DFT results

According to HSE, the (110) surface of Mg2ScZn [P4mm] (8.9 Å thick) (remark: doubtful) has a DOS within ~0.2 eV of E_F of 0.546 states/eV per atom.